V2TiC2, thin (11-20)-oriented layer, about 7 Å thick (on the ordered crystal's own axes) by DFT (LDA) → work function Φ 3.90 eV
hexagonal WO3 (P6/mmm), Ag substituting for W, 1 in 6 by DFT-r2SCAN → cell parameter a 7.404 Å, c-axis lattice parameter 3.810 Å, ⟨d⟩ from the doped site to its 6 NNs 1.990 Å, volume change per atom 0.972 %
Mn2B (I4/mcm, tetragonal), Co substitutional on Mn (CoMn), 1 in 16 by DFT (LDA) (remark: doubtful) → total spin magnetic moment of the cell 0.004 μ_B
Ga2Nb3C (P4132, cubic), (001) slab, 3.5 Å film by DFT-PBEsol → E_surf 2.67 J m-2
MgIrCoAl (F-43m), (110) surface, 8.4 Å film by DFT-r2SCAN → magnetic moment 0.35 μB/atom
SnAl11W4Hf8 (C2/m, monoclinic) by DFT-HSE06 → N(E) within ~0.4 eV of EF 0.422 states/eV per atom
Zn2PdTi (F-43m, cubic), (110) slab, 4.3 Å film by DFT-r2SCAN → E_surf 1.55 J m-2
TiPt6Ga (P4/mmm) by DFT-r2SCAN → cell parameter a 3.919 Å, c-axis lattice parameter 7.810 Å
AuCuSi (F-43m) by DFT-PBEsol → elastic modulus C44 37.93 GPa, polycrystalline Poisson's ratio ν (Hill average) 0.395, isotropic aggregate VP 4.194 km s⁻¹, transverse sound velocity vt of the polycrystalline aggregate 1.748 km s⁻¹, Debye temperature ΘD from the average sound velocity 235.9 K
Cu2Mg (P63/mmc, hexagonal), (10-10) slab, 12.8 Å film by r²SCAN+D3(BJ)-ATM → E_surf 1.53 J m-2
Ag4LaMg5 (P4/mmm, tetragonal), neutral Ag on the Mg site (AgMg) (site 2 of 3), 40-atom cell, from the pure elements by DFT (LDA) (remark: doubtful: it includes the strain energy of another functional's geometry) → formation energy E_f 0.30 eV
RuLi3Na2O4 (C2, monoclinic) by DFT-PBEsol → average volume per atom 11.6 Å³ per atom
Au6Sn2Bi (C2/c), (001) surface, 14.0 Å film by r²SCAN+D3(BJ) (remark: doubtful: it includes the strain energy of another functional's geometry) → E_surf 0.66 J m-2
Mn2NiGe (P4/mmm), neutral Mn-on-Ni antisite, 32-atom cell, from the pure elements by r²SCAN+rVV10 → formation energy E_f 0.76 eV
Pb2RuSrO6 (P21/c, monoclinic), (001) slab, 12.4 Å film by DFT-HSE06 → computed bandgap energy 0.00 eV
Mg4SeTe3 (R3m, rhombohedral), (11-20) slab, 8.9 Å film by DFT-PBEsol → electron affinity 3.45 eV